Cu3InO2 [No. 166], under biaxial strain of +3.6% in the (0001) plane | CHGNet 0.3.0 (machine-learned potential) | strain energy per atom: 6.998 meV per atom | avg. in-plane stress (+ = tension): 2.150 GPa
Hf2K2O5 [No. 52], under biaxial strain of -0.75% in the (001) plane | PET-MAD-S 1.6 (machine-learned potential) | strain energy per atom: 1.171 meV per atom | avg. in-plane stress (+ = tension): -1.675 GPa
hexagonal Laves phase Cr2Ta, under biaxial strain of -1.2% in the (11-20) plane | PET-OMAD-S (machine-learned potential) | strain energy per atom: 2.030 meV per atom | avg. in-plane stress (+ = tension): -2.158 GPa
SnPbSeTe [No. 123], under uniaxial strain of +2% in the [110] direction, other dimensions fixed | DFT-PBEsol | strain energy per atom: 4.545 meV per atom | uniaxial tensile stress (negative in compression): 2.347 GPa
Zr3Hf2S10, two-dimensional (2D) nanosheet, +2.4% in-plane biaxial strain | PET-MAD-S 1.6 (machine-learned potential) | strain energy per atom: 12.33 meV per atom | average in-plane stress σ2D (+ tensile, − compressive): 2.019 N/m
AuLuGe [No. 186], -0.5% uniaxial deformation along [0001] | MACE-MPA-0 (machine-learned potential) | strain energy per atom: 0.119 meV per atom | uniaxial tensile stress (negative in compression): -0.369 GPa
Sn5Ge3Si4 [No. 156], -3% uniaxial deformation along [1-100] | PET-OMat-S (machine-learned potential) | strain energy per atom: 6.244 meV per atom | uniaxial tensile stress (negative in compression): -2.386 GPa
niobium phosphide [No. 109], under biaxial strain of -1% in the (001) plane | PET-MAD-S 1.6 (machine-learned potential) | strain energy per atom: 3.158 meV per atom | avg. in-plane stress (+ = tension): -3.199 GPa
AlRhLi2 [No. 216], +3.6% uniaxial deformation along [110] | vdW-DF (remark: doubtful) | strain energy per atom: 5.797 meV per atom
C40 NbSi2 [P6422], -2.4% biaxial strain in the (0001) plane | MACE-MPA-0 (machine-learned potential) | strain energy per atom: 21.59 meV per atom | avg. in-plane stress (+ = tension): -10.24 GPa
In7P5As2 [No. 160], under biaxial strain of +1% in the (0001) plane | PBE+D3(BJ) | strain energy per atom: 2.071 meV per atom | avg. in-plane stress (+ = tension): 1.224 GPa
WC-type molybdenum phosphide, under biaxial strain of -0.8% in the (0001) plane | PET-MAD-S 1.6 (machine-learned potential) | strain energy per atom: 2.087 meV per atom | avg. in-plane stress (+ = tension): -2.818 GPa
WZ aluminum arsenide, under biaxial strain of -1.5% in the (0001) plane | GFN1-xTB (tight binding) | strain energy per atom: 4.361 meV per atom | avg. in-plane stress (+ = tension): -2.206 GPa
NbHf5C6 [No. 12], under biaxial strain of +1% in the (001) plane | MACE-MPA-0 (machine-learned potential) | strain energy per atom: 4.661 meV per atom | avg. in-plane stress (+ = tension): 5.956 GPa
InAg2 [No. 25], under biaxial strain of -1.2% in the (100) plane | DFT-PBE (remark: doubtful) | strain energy per atom: 1.909 meV per atom
SnZrS2Se2, two-dimensional (2D) nanosheet, uniaxially strained by +2% along a shortest lattice vector | optB88-vdW (remark: doubtful: this method may have relaxed the cell to another structure than the given one) | strain energy per atom: 2.140 meV per atom
Pd6GeSi2 [No. 174], under biaxial strain of -1.5% in the (0001) plane | MACE-MPA-0 (machine-learned potential) | strain energy per atom: 2.916 meV per atom | avg. in-plane stress (+ = tension): -2.172 GPa
AlGaAsSb [No. 156], under biaxial strain of +2% in the (0001) plane | PBE+D3(BJ) | strain energy per atom: 8.459 meV per atom | avg. in-plane stress (+ = tension): 2.604 GPa
BN [P-6m2], +3% biaxial strain in the (0001) plane | GFN1-xTB (tight binding) | strain energy per atom: 51.19 meV per atom | avg. in-plane stress (+ = tension): 27.65 GPa
PdPtSi [No. 216], -1.5% uniaxial deformation along [001] | PET-MAD-S 1.6 (machine-learned potential) | strain energy per atom: 1.703 meV per atom | uniaxial tensile stress (negative in compression): -2.533 GPa
Zn2STe [R3m], +1.6% biaxial strain in the (0001) plane, other dimensions held | Stillinger-Weber (force field) | strain energy per atom: 9.272 meV per atom | avg. in-plane stress (+ = tension): 3.577 GPa
GeSi3 [No. 115], under biaxial strain of -1.5% in the (001) plane | DFT-PBE | strain energy per atom: 4.835 meV per atom | avg. in-plane stress (+ = tension): -2.480 GPa
indium nitride, +1.5% uniaxial deformation along [1-100] | DFT-r2SCAN | strain energy per atom: 1.651 meV per atom | uniaxial tensile stress (negative in compression): 2.398 GPa
Ca3BaO4 [No. 12], under biaxial strain of -2.25% in the (010) plane | rigid-ion Morse (force field) | strain energy per atom: 8.324 meV per atom | avg. in-plane stress (+ = tension): -4.042 GPa
Ba3RhNbO7 [I4mm], +2.4% biaxial strain in the (100) plane | MACE-MPA-0 (machine-learned potential) | strain energy per atom: 10.38 meV per atom | avg. in-plane stress (+ = tension): 4.171 GPa
Sn2SSe3 [No. 164], under biaxial strain of +1% in the (0001) plane | PET-OMat-S+D3(BJ) (machine-learned potential) | strain energy per atom: 2.017 meV per atom | avg. in-plane stress (+ = tension): 1.250 GPa
PbCd2S3 [Cc], -2.4% uniaxial strain along [010] | SevenNet-l3i5 (machine-learned potential) | strain energy per atom: 0.546 meV per atom | uniaxial tensile stress (negative in compression): -0.223 GPa
ZrTiS3Se [P3m1], +3.6% shear strain between [1-100] and [0001] | vdW-DF-C09 | strain energy per atom: 1.633 meV per atom | τ_shear: 0.726 GPa
Ba3Si6N2O12 [No. 147], +2% uniaxial deformation along [1-100] | DFT-r2SCAN | strain energy per atom: 2.187 meV per atom | uniaxial tensile stress (negative in compression): 2.725 GPa
zinc indium sulfide, two-dimensional (2D) nanosheet, uniaxially strained by +1.5% along a shortest lattice vector | DFT (LDA) | strain energy per atom: 0.721 meV per atom | uniaxial membrane stress (negative in compression): 1.232 N/m
ZrSeTe [No. 187], +2% uniaxial deformation along [11-20] | DFT (LDA) | strain energy per atom: 1.325 meV per atom | uniaxial tensile stress (negative in compression): 1.086 GPa
CdLiPO4 [No. 82], under biaxial strain of +1.6% in the (110) plane | MACE-MPA-0 (machine-learned potential) | strain energy per atom: 1.736 meV per atom | avg. in-plane stress (+ = tension): 1.248 GPa